formula & space group & case & functional & remark & result \\
\hline
amorphous Ga-Zn oxide (Ga:Zn = 1:1) & - & H on metal at interstitial H (charge -1) & HSE06 on r2SCAN geometries & such values missed their lab check, which had only other elements; a learned potential made the glass; some sites aren't minima in HSE06; some sites include a lasting rearrangement of the glass; most sites probably have a lower form & size of the quadrupole coupling C_Q of ²H (mean over 34 sites) 0.065 MHz; size of the quadrupole coupling C_Q of ²H (lowest of 34 sites) 0.036 MHz; size of the quadrupole coupling C_Q of ²H (highest of 34 sites) 0.095 MHz; scatter (1σ) of the size of the quadrupole coupling C_Q of ²H (over 34 sites) 0.017 MHz; size of the quadrupole coupling C_Q of ²H (mean over the 3 sites where it's bonded to 1 Ga) 0.075 MHz; size of the quadrupole coupling C_Q of ²H (mean over the 9 sites where it's bonded to 1 Ga and 1 Zn) 0.070 MHz \\
ferroelectric orthorhombic hafnia & - & In-on-Hf substitution, net magnetization 0 μB (q = -1), 1 μB (q = -2) & HISS & one charge is never the lowest (negative U); such values missed their lab check & vertical photoionization energy (electron release from charge -2) 1.51 eV; vertical emission energy if radiative (hole capture at charge -2) 5.46 eV \\
amorphous In-Ga-Zn oxide (In:Ga:Zn = 1:3:6) & - & O atom (bonded to 1 In, 1 Ga and 1 Zn at 1.85 to 2.05 Å), defect-free, quenched sample 6 & r2SCAN & such values missed their lab check; a learned potential made the glass & quadrupole coupling C_Q of ¹⁷O 5.23 MHz; field-gradient asymmetry η 0.66 \\
Mo$_3$Si (trimolybdenum silicide) & Pm-3n, #223 & Ag diffusing by the vacancy mechanism, substitutional on the Mo site, paired with V_Mo & optB86b-vdW on r2SCAN geometries & not checked against measurements; an upper bound; activation energies built on it missed their lab check & migration barrier (along [010]) 3.22 eV; upper bound on the migration barrier (in all three dimensions) 3.49 eV; top of the highest hop in which the guest moves (above the lowest guest-vacancy pair) 1.80 eV \\
cubic tantalum monocarbide & - & diffusion of the $\mathrm{W_{Ta}}$-$\mathrm{V_{Ta}}$ complex, path: the lowest for long-range travel & r2SCAN & a rival form or path lies close; not checked against measurements & lowest principal value of the saddle's elastic dipole less the ground state's orientation average (positive if it expands the crystal) 5.4 eV; middle principal value of the saddle's elastic dipole less the ground state's orientation average (positive if it expands the crystal) 11.5 eV; highest principal value of the saddle's elastic dipole less the ground state's orientation average (positive if it expands the crystal) 35.6 eV \\
Cu(acac)2 adsorbed on Al-terminated θ-CuAl2(001) precovered with 2.7 CH3CH(CH2)CH3 per nm² & - & 1.83 nm² cell, acac: acetylacetonate & RPBE//rev-vdW-DF2 & the same calculation in rev-vdW-DF2 missed its lab check on clean surfaces; the surface itself rearranges; the layer rearranges into a higher form than its reference, and a lower one may exist; it may split as it lands; the search may have missed a lower arrangement of the layer & adsorption energy (negative if bound) -0.36 eV \\
gaseous AlH2(vinyl) & - & name: dihydrido(vinyl)aluminium & binary-encounter-Bethe (BEB) theory on G0W0 levels//ωB97X-D3(BJ) & not checked against measurements & electron energy at the peak of the ionization cross section 64 eV \\
wurtzite GaN & P63mc & Ge on Ga's site next to interstitial F, charge +1, spin 1/2, about C1 symmetry, nucleus: N with 3 Ga at 1.89 to 1.95 Å and 1 F at 2.15 Å, with the most spin & PBEsol on HSE06 geometries & this charge is never the stable one & isotropic ¹⁴N hyperfine coupling a 23.9 MHz; axial ¹⁴N hyperfine coupling b (A∥ = a + 2b) 34.2 MHz; quadrupole coupling eQVzz/h of ¹⁴N 3.30 MHz; net spin on the atom (in its Voronoi cell) 0.709 electrons \\
amorphous 3:2:1 indium-gallium-zinc oxide & - & O atom (bonded to 2 In, 1 Ga and 1 Zn at 1.86 to 2.48 Å), defect-free, melt-quenched sample 8 & r2SCAN & such values missed their lab check; a learned potential made the glass; the sign means little, as η is near 1 & quadrupole coupling C_Q of ¹⁷O 3.76 MHz; field-gradient asymmetry η 0.97 \\
AlSc & Pm-3m, #221 & Sn diffusing by the vacancy mechanism, starting from Sn_Sc + V_Sc, lowest-energy pair with Sn moved to the Al site & PBEsol on r2SCAN geometries & the same calculation in r2SCAN missed its lab check; the whole cell distorts, so it may depend on the cell's size; may not be converged with the cell's size; an upper bound & activation energy of diffusion at a fixed vacancy concentration 1.00 eV \\
Nb3 cluster adsorbed on clean InP(110) & - & most stable isomer identified, with any surface reaction & PBEsol & the same calculation in r2SCAN+rVV10 missed its lab check; an atom lies within the surface; it reacts with the surface, and a lower structure may well be missing & energy per atom relative to the bulk metal 0.57 eV \\
glassy Y$_2$Si$_2$O$_7$ & - & reaction Y-O + NH3 → Y-NH2 + H-O of one molecule with one Y-O bond, average of 3 typical bonds & r2SCAN+rVV10 & barely checked against measurements; a learned potential made the glass; probably about 0.2 eV too low, to judge by coupled cluster on molecules; the search is unsure in glasses with a metal; at some sites the attacked bond doesn't fully break & transition-state energy (relative to the free gas and the empty glass) 2.40 eV \\